First-principles data

* Hf2ZrMoN4 (P3m1), -2% biaxial strain in the (0001) plane: r2SCAN+rVV10 average DOS within approximately ±0.2 eV of the Fermi level 0.374 states/eV per atom
* hexagonal nickel monoantimonide (No. 194), B4-type starting model: PET-OMat-S (machine-learned potential) ΔHf 0.03 eV atom⁻¹ [experiment: NiSb (NiAs type, P63/mmc): formation enthalpy = -66.2 kJ/mol (298 K)]